the ruthenium oxide RuO₂ (P4₂/mnm, #136) (rutile-type structure, in tension along [001], other stresses relaxed) was studied in r2SCAN (remark: past the first instability in r2SCAN), where its Ru-O bond length (most elongated bond of this type) under a tensile strain of 25% equals 2.275 Å.